HSE06 on r2SCAN+rVV10 geometries gives the 180° polarization domain wall on the (010) plane of orthorhombic HfO₂ (space group No. 29, Pca2_1) (with the tetragonal pattern reversed and the polar layers in register, which is locally Pbca, at -2% biaxial strain across the polar axis) (remark: not checked against measurements) an areal energy density of the domain wall of -59.4 mJ/m² and a barrier for the whole wall to move one step, with oxygen staying in its cation tetrahedron of 461.4 mJ/m².